RPBE + Boltzmann transport predicts that Lu₂Ni₂In (space group Cmmm, no. 65) (in the setting with a < b) (remark: the same calculation in r2SCAN missed its lab check) has a phonon-limited electrical resistivity along a at 673 K of 27.0 μΩ-cm, a phonon-limited electrical resistivity along b at 673 K of 75.9 μΩ-cm, a phonon-limited electrical resistivity along c at 673 K of 31.8 μΩ-cm and a phonon-limited electrical resistivity at 673 K, averaged over directions of 36.8 μΩ-cm.
r²SCAN + SOC + Boltzmann transport predicts that alpha-WB (space group I4₁/amd, no. 141) (remark: the same calculation in r2SCAN missed its lab check) has a phonon-limited electrical resistivity along a at 673 K of 36.6 μΩ-cm, a phonon-limited electrical resistivity along c at 673 K of 53.5 μΩ-cm and a phonon-limited electrical resistivity at 673 K, averaged over directions of 40.9 μΩ-cm.
r²SCAN + SOC + Boltzmann transport predicts that Ni₂AuSn₄ (space group R-3m, no. 166) (remark: the same calculation in r2SCAN missed its lab check) has a phonon-limited electrical resistivity along a at 673 K of 19.3 μΩ-cm, a phonon-limited electrical resistivity along c at 673 K of 47.6 μΩ-cm and a phonon-limited electrical resistivity at 673 K, averaged over directions of 24.1 μΩ-cm.
RPBE + Boltzmann transport predicts that MoCo₂B₄ (space group Immm, no. 71) (remark: the same calculation in r2SCAN missed its lab check) has a phonon-limited electrical resistivity along a at 673 K of 31.6 μΩ-cm, a phonon-limited electrical resistivity along b at 673 K of 28.0 μΩ-cm, a phonon-limited electrical resistivity along c at 673 K of 43.3 μΩ-cm and a phonon-limited electrical resistivity at 673 K, averaged over directions of 33.2 μΩ-cm.